| Formula | Symmetry | Case | Theory | Remark | Result |
|---|---|---|---|---|---|
| WTi4C5 | R-3m | - | PBE | - | density of states N(E) averaged over approximately EF ± 0.2 eV 0.246 states/eV per atom |
| Al3CuS3Te2 | No. 189 | on the lattice of Sc3CuS3Te2 | PBE | - | nearest-neighbor distance averaged over all atoms 2.442 angstrom; mean Al-site bond distance (CN = 2) 2.372 angstrom |
| Ba2GaTaO6 | No. 225 | - | r2SCAN | - | mean atomic volume 13 Å³ per atom |
| PbSnCl4 | - | two-dimensional (2D) nanosheet, +4% uniaxial strain along a shortest lattice vector | PBE | - | strain energy 4.033 meV atom⁻¹; uniaxial stress as force per unit width (positive for tension) 0.627 N/m |
| TaWS4 | No. 187 | on the lattice of TaWSe4 | LDA+SOC | - | density of states N(E) averaged over approximately EF ± 0.2 eV 0.407 states/eV per atom |
| Pt6GeSi2 | P31m | at 6 GPa | PBEsol | - | change in cell volume -2.933 % |
| B2NP | P3m1 | - | PBEsol | - | mean atomic volume 9 Å³ per atom |
| IrCoPtSi6 | P3m1 | at 4.5 GPa | PET-MAD-S 1.6 (machine-learned potential) | - | mean atomic volume 14 Å³ per atom |
| CsAuAgCl3 | No. 40 | - | PET-MAD-S 1.6 (machine-learned potential) | - | formation energy -1.0 eV atom⁻¹ |
| NiCo2S4 | Fd-3m | - | MACE-MPA-0 (machine-learned potential) | - | mean atomic volume 15 Å³ per atom |
| Nb3Ga2 | P4/mbm | - | PBEsol | - | density of states N(E) averaged over approximately EF ± 0.2 eV 0.413 states/eV per atom |
| Pt8Ge3Si | No. 25 | - | PBEsol | - | theoretical electronic band gap 0.0 eV |
| h-BN | P63/mmc | +1.6% uniaxial strain along [11-20] | PBEsol | doubtful | direction-averaged hole mass mh (harmonic mean) 0.990 m₀ |
| AgNbO3 | No. 227 | - | PET-MAD-S 1.6+D3(BJ) (machine-learned potential) | - | shear modulus (VRH average) 47.91 GPa; modulus of elasticity (Hill average) 126.4 GPa; C11 169.5 GPa; C12 90.40 GPa; C44 54.44 GPa; Hill-averaged Poisson ratio 0.320 |
| Al2AsSb | P3m1 | - | PET-OMat-S (machine-learned potential) | - | minimum optical phonon frequency ω_min at the Γ point (imaginary modes negative) 59.53 1/cm |
| perovskite CsCdF3 | - | -2% biaxial strain in the (001) plane | PBEsol | - | mean biaxial stress (tension positive) -2.808 GPa |